Simulation summary

Task: estimate the PBEsol result for interstitial O at the asymmetric 35.4° grain boundary (1 -4 1)/(-11 -4 5) (Σ27) in fcc Rh (site ranked 104 of 146 from the most stable by a learned potential, 1.09 solute atoms per nm²) (remark: not checked against measurements).
Answer: segregation energy relative to the most stable bulk Rh site (negative = bound) -0.67 eV